Calculated properties

compound; symmetry; case; functional; remark; surface energy per unit area [J/m^2]; measured
InGaP2(100) surface; Pmn21, no. 31; 8.0-Å-thick slab; PBE+D3(BJ); -; 0.86; -
low cristobalite (SiO2); -; (001) surface plane, 12.0-Å-thick slab; DFT-LDA; -; 2.29; SiO2 (amorphous): mean surface energy 0.26 J/m² (296 K, total surface energy, anhydrous, heat of solution)
hexagonal close-packed Rh(0001) surface; -; 4.3-Å-thick slab; MACE-MPA-0 (machine-learned potential); -; 1.81; -
FeNi2Zn(110) surface; Pmmm, no. 47; 6.1-Å-thick slab; MACE-MPA-0 (machine-learned potential); -; 1.58; -
CsRbCu2O4(010) surface; Amm2, no. 38; 12.7-Å-thick slab; SevenNet-0 (machine-learned potential); -; 0.18; -
TiO2(001) surface; Pnma, no. 62; 18.0-Å-thick slab; optB86b-vdW; doubtful: it includes the strain energy of another functional's geometry; 0.84; TiO2 (rutile, P42/mnm): mean surface energy 2.2 J/m² (surface enthalpy)
Ta2VC3(110) surface; I4/mmm, no. 139; 4.4-Å-thick slab; PET-MAD-S 1.6 (machine-learned potential); -; 1.82; -
InGa4As3Sb2(010) surface; Cm, no. 8; 4.2-Å-thick slab; DFT (PBEsol); -; 0.48; -